Simulation summary

CoAl (space group Pm-3m), in biaxial tension in (100), equal strains in the plane, free along its normal
functional: DFT-r2SCAN
remark: run without spin, though a magnetic state lies lower at the highest stress; past the first instability in r2SCAN
ΔV/V0 at 18% biaxial strain: 28.9 %
ΔV/V0 at 20% biaxial strain: 32.2 %
ΔV/V0 at 22% biaxial strain: 35.1 %
ΔV/V0 at 24% biaxial strain: 37.9 %

hexagonal AlCTi2 (space group P63/mmc), Mₙ₊₁AXₙ structure, (10-10) plane sheared along [-12-10], remaining stresses relaxed to zero
functional: DFT-r2SCAN
shear-induced dilatation at 1.4% shear strain: 0.0 %
shear-induced dilatation at 3.5% shear strain: 0.0 %
shear-induced dilatation at 7% shear strain: 0.2 %
shear-induced dilatation at 10.5% shear strain: 0.3 %
shear-induced dilatation at 14% shear strain: 0.5 %
shear-induced dilatation at 17.5% shear strain: 0.7 %

tetragonal tantalum trialuminide (TaAl3) (space group I4/mmm), D0_22, (001)[010] shear superposed on 8 GPa hydrostatic pressure, other stresses relaxed, stress and strain counted from the hydrostatically loaded cell
functional: DFT-r2SCAN
shear-induced dilatation at 21% shear strain: 3.2 %

cubic aluminium arsenide (AlAs) (space group F-43m), (111)[11-2] shear with a fixed superimposed hydrostatic pressure of 8 GPa, other stresses relaxed to their hydrostatic values, stress and strain in excess of the hydrostatic preload
functional: DFT-r2SCAN
shear-induced dilatation at 1.4% shear strain: 0.0 %
shear-induced dilatation at 3.5% shear strain: -0.1 %
shear-induced dilatation at 7% shear strain: -0.2 %
shear-induced dilatation at 10.5% shear strain: -0.4 %
shear-induced dilatation at 14% shear strain: -0.7 %
shear-induced dilatation at 17.5% shear strain: -1.1 %

cubic indium monoarsenide (InAs) (space group F-43m), under uniaxial tension along [210], all other stress components relaxed
functional: DFT-r2SCAN
volume change at 26.2% tensile strain: 3.1 %
volume change at 27.5% tensile strain: 0.0 %

tetragonal pentatungsten trisilicide (W5Si3) (space group I4/mcm), W5Si3-type, uniaxial tension along [001], other stress components relaxed
functional: DFT-r2SCAN
remark: past the first instability in r2SCAN
volume change at 22.5% tensile strain: 12.0 %
volume change at 25% tensile strain: 13.5 %
volume change at 27.5% tensile strain: 15.0 %
volume change at 30% tensile strain: 16.5 %
volume change at 32.5% tensile strain: 18.1 %
volume change at 35% tensile strain: 19.7 %

tetragonal copper dialuminide (CuAl2) (space group I4/mcm), C16 phase, under uniaxial tensile stress along [100]
functional: DFT-r2SCAN
volume change at 1% tensile strain: 0.5 %
volume change at 2.5% tensile strain: 1.2 %
volume change at 5% tensile strain: 2.3 %
volume change at 7.5% tensile strain: 3.6 %
volume change at 8.1% tensile strain: 3.8 %
volume change at 8.8% tensile strain: 4.0 %

NiGe (space group Pnma), MnP-type structure, axes b < a < c, in shear on (010) along [001], other stresses relaxed
functional: DFT-r2SCAN
shear-induced dilatation at 10.5% shear strain: 1.1 %

PtAl2 (space group Fm-3m), fluorite-type structure, under a constant hydrostatic pressure of 8 GPa, in shear on (001) along [110], other stresses relaxed, stress and strain counted from the hydrostatic state
functional: DFT-r2SCAN
remark: past the first instability in r2SCAN
shear-induced dilatation at 10.5% shear strain: -0.2 %
shear-induced dilatation at 14% shear strain: -0.4 %
shear-induced dilatation at 17.5% shear strain: -0.8 %
shear-induced dilatation at 21% shear strain: -1.3 %
shear-induced dilatation at 24.5% shear strain: -2.0 %
shear-induced dilatation at 28% shear strain: -3.0 %

cubic cobalt metal (Co) (space group Fm-3m), under uniaxial tension along [100], all other stress components relaxed
functional: DFT-PBEsol
remark: past the first instability in PBEsol
volume change at 30% tensile strain: 15.5 %
volume change at 32.5% tensile strain: 16.8 %
volume change at 35% tensile strain: 18.3 %
volume change at 37.5% tensile strain: 20.0 %
volume change at 40% tensile strain: 21.8 %
volume change at 42.5% tensile strain: 23.4 %

elemental silicon (Si) (space group Fd-3m), ordered alloy formed by replacing 1 out of every 16 Si atoms with N, electrically neutral R3m cell of Si15N, shear loading along [11-2] on (111), fully relaxed apart from the imposed shear
functional: DFT-r2SCAN
remark: the structure may change to another form before the highest stress; the cell distorts with no load, and only one orientation of that was followed
shear-induced dilatation at 16.6% shear strain: -1.8 %
shear-induced dilatation at 20.1% shear strain: -2.1 %
shear-induced dilatation at 23.6% shear strain: -2.6 %
shear-induced dilatation at 27.1% shear strain: -3.1 %
shear-induced dilatation at 30.6% shear strain: -3.7 %
shear-induced dilatation at 34.1% shear strain: -4.4 %

cubic wolfram (W) (space group Pm-3n), A15 phase, under uniaxial tensile stress along [110]
functional: DFT-r2SCAN
volume change at 1% tensile strain: 0.3 %
volume change at 2.5% tensile strain: 0.9 %
volume change at 5% tensile strain: 1.8 %
volume change at 7.5% tensile strain: 2.8 %
volume change at 10% tensile strain: 3.8 %
volume change at 12.5% tensile strain: 4.7 %

V2AlC (space group P63/mmc), MAX-phase structure, in tension along [2-1-10], other stresses relaxed
functional: DFT-r2SCAN
remark: run without spin, though a magnetic state lies lower at the highest stress; past the first instability in r2SCAN
volume change at 20% tensile strain: 10.5 %
volume change at 22.5% tensile strain: 11.3 %
volume change at 25% tensile strain: 12.1 %
volume change at 27.5% tensile strain: 6.6 %

tetragonal niobium trialuminide (NbAl3) (space group I4/mmm), D0₂₂, shear (001)/[010], all other stress components relaxed
functional: DFT-r2SCAN
shear-induced dilatation at 1.4% shear strain: 0.0 %
shear-induced dilatation at 3.5% shear strain: 0.1 %
shear-induced dilatation at 7% shear strain: 0.4 %
shear-induced dilatation at 10.5% shear strain: 1.0 %
shear-induced dilatation at 14% shear strain: 1.7 %
shear-induced dilatation at 17.5% shear strain: 2.6 %

orthorhombic titanium disilicide (TiSi2) (space group Cmcm), C49 structure, axes a < c < b, shear on (010) along [001], all other stresses relaxed
functional: DFT-r2SCAN
shear-induced dilatation at 18.5% shear strain: 4.1 %
shear-induced dilatation at 19.2% shear strain: 4.4 %
shear-induced dilatation at 20.1% shear strain: 4.7 %
shear-induced dilatation at 21% shear strain: 5.1 %

RuO2 (space group P42/mnm), rutile-type structure, in shear on (010) along [001], other stresses relaxed
functional: DFT-r2SCAN
remark: run without spin, though a magnetic state lies lower at the highest stress; past the first instability in r2SCAN
shear-induced dilatation at 26.2% shear strain: 0.9 %
shear-induced dilatation at 27.1% shear strain: 1.1 %

cubic carborundum (SiC) (space group F-43m), (110)[1-10] shear loading, all other σij = 0
functional: DFT-r2SCAN
shear-induced dilatation at 42% shear strain: -5.3 %
shear-induced dilatation at 45.5% shear strain: -6.2 %
shear-induced dilatation at 49% shear strain: -7.0 %
shear-induced dilatation at 52.5% shear strain: -7.9 %
shear-induced dilatation at 56% shear strain: -8.8 %

cubic tantalum(IV) carbide (TaC) (space group Fm-3m), (110)[1-10] shear loading, all other σij = 0
functional: DFT-r2SCAN
remark: past the first instability in r2SCAN
shear-induced dilatation at 24.5% shear strain: 8.1 %

cubic niobium(III) nitride (NbN) (space group Fm-3m), (110)[1-10] shear test under a steady hydrostatic tensile preload of 2 GPa, otherwise free to deform, stress and strain zeroed after preloading
functional: DFT-r2SCAN
remark: in r2SCAN the structure is unstable, or nearly so, even before it's strained
shear-induced dilatation at 1.4% shear strain: 0.0 %
shear-induced dilatation at 3.5% shear strain: 0.2 %
shear-induced dilatation at 7% shear strain: 0.8 %
shear-induced dilatation at 10.5% shear strain: 1.8 %
shear-induced dilatation at 14% shear strain: 3.1 %
shear-induced dilatation at 17.5% shear strain: 4.7 %

elemental ruthenium (Ru) (space group P63/mmc), ordered alloy formed by replacing 1 out of every 16 Ru atoms with Ti, P-6m2 Ru15Ti cell, zero net charge, [0001] tensile loading, transverse and shear stresses relaxed
functional: DFT-r2SCAN
remark: run without spin, though a magnetic state lies lower at the highest stress
volume change at 1% tensile strain: 0.5 %
volume change at 2.5% tensile strain: 1.4 %
volume change at 5% tensile strain: 2.8 %
volume change at 7.5% tensile strain: 4.4 %
volume change at 10% tensile strain: 5.9 %
volume change at 12.5% tensile strain: 7.3 %

cubic nickel disilicide (NiSi2) (space group Fm-3m), fluorite structure, uniaxial tension along [100], all other stress components relaxed
functional: DFT-r2SCAN
remark: past the first instability in r2SCAN
volume change at 55% tensile strain: 23.9 %
volume change at 57.5% tensile strain: 25.4 %
volume change at 60% tensile strain: 27.2 %
volume change at 62.5% tensile strain: 28.8 %
volume change at 65% tensile strain: 30.5 %
volume change at 67.5% tensile strain: 32.2 %

NiAl3 (space group Pnma), cementite-type structure, axes c < a < b, in tension along [001], other stresses relaxed
functional: DFT-r2SCAN
volume change at 1% tensile strain: 0.5 %
volume change at 2.5% tensile strain: 1.1 %
volume change at 5% tensile strain: 2.3 %
volume change at 7.5% tensile strain: 3.5 %
volume change at 10% tensile strain: 4.4 %
volume change at 12.5% tensile strain: 5.5 %

indium monophosphide (InP) (space group F-43m), ordered alloy formed by replacing 1 out of every 8 In atoms with Cd, electrically neutral F-43m cell of In7CdP8, shear loading along [11-2] on (111), fully relaxed apart from the imposed shear
functional: DFT-r2SCAN
shear-induced dilatation at 21% shear strain: -1.5 %
shear-induced dilatation at 24.5% shear strain: -2.1 %
shear-induced dilatation at 28% shear strain: -2.8 %
shear-induced dilatation at 31.5% shear strain: -3.5 %
shear-induced dilatation at 35% shear strain: -4.3 %
shear-induced dilatation at 38.5% shear strain: -5.2 %

cubic gallium monophosphide (GaP) (space group F-43m), (111)[11-2] shear loading, all other σij = 0
functional: DFT-r2SCAN
shear-induced dilatation at 42% shear strain: -4.8 %
shear-induced dilatation at 45.5% shear strain: -5.8 %
shear-induced dilatation at 49% shear strain: -6.8 %
shear-induced dilatation at 52.5% shear strain: -7.9 %

rhombohedral platinum cobaltate (PtCoO2) (space group R-3m), delafossite structure, in shear on (0001) along [01-10], other stresses relaxed
functional: DFT-r2SCAN
shear-induced dilatation at 21% shear strain: -1.0 %
shear-induced dilatation at 24.5% shear strain: -1.3 %
shear-induced dilatation at 28% shear strain: -1.6 %
shear-induced dilatation at 31.5% shear strain: -1.8 %
shear-induced dilatation at 35% shear strain: -2.0 %
shear-induced dilatation at 36.8% shear strain: -2.0 %

InSb (space group F-43m), in shear on (111) along [1-10], other stresses relaxed
functional: DFT-r2SCAN
shear-induced dilatation at 21% shear strain: -1.2 %
shear-induced dilatation at 24.5% shear strain: -1.7 %
shear-induced dilatation at 28% shear strain: -2.4 %
shear-induced dilatation at 31.5% shear strain: -3.4 %
shear-induced dilatation at 35% shear strain: -4.6 %

Al3Sc (space group Pm-3m), L12 structure, under a constant hydrostatic pressure of 4 GPa, in tension along [100], other stresses relaxed, stress and strain counted from the hydrostatic state
functional: DFT-r2SCAN
volume change at 1% tensile strain: 0.7 %
volume change at 2.5% tensile strain: 1.7 %
volume change at 5% tensile strain: 3.4 %
volume change at 7.5% tensile strain: 5.1 %
volume change at 10% tensile strain: 6.8 %
volume change at 12.5% tensile strain: 8.4 %

rhombohedral germanium(II) telluride (GeTe) (space group R3m), polar rhombohedral structure, in biaxial tension in (0001), equal strains in the plane, free along its normal
functional: DFT-r2SCAN
remark: past the first instability in r2SCAN
ΔV/V0 at 4% biaxial strain: 4.0 %
ΔV/V0 at 6% biaxial strain: 6.2 %
ΔV/V0 at 8% biaxial strain: 8.4 %
ΔV/V0 at 10% biaxial strain: 10.7 %
ΔV/V0 at 12% biaxial strain: 12.8 %
ΔV/V0 at 14% biaxial strain: 13.4 %

ZrAl3 (space group I4/mmm), D023 structure, in shear on (010) along [100], other stresses relaxed
functional: DFT-r2SCAN
shear-induced dilatation at 1.4% shear strain: 0.0 %
shear-induced dilatation at 3.5% shear strain: 0.1 %
shear-induced dilatation at 7% shear strain: 0.5 %
shear-induced dilatation at 10.5% shear strain: 1.2 %
shear-induced dilatation at 14% shear strain: 2.1 %
shear-induced dilatation at 17.5% shear strain: 3.1 %